Formula  Space group  Functional  Remark  Result
LaAlGeO5  C2/c, #15  r2SCAN meta-GGA  -  average volume per atom 12.0 Å^3/atom
Ta3Nb4  I4/mmm  r2SCAN+SOC  doubtful: it includes the strain energy of another functional's geometry  heat of formation 0.00 eV per atom